First-principles data

PtY2 in Pnma, (010) surface, terminated by PtY2 over PtY2; r2SCAN; electron work function: 3.14 eV
Ga10NiLa2 in I4/mmm, (101) surface, terminated by Ga over Ga, Ga, Ga, Ga, Ga and Ga; r2SCAN; electron work function: 4.59 eV